Simulation summary

PbSnO2Se (P4/mmm) by PET-OMat-S (machine-learned potential) (remark: without LO-TO splitting) => top zone-centre optical mode 531 cm⁻¹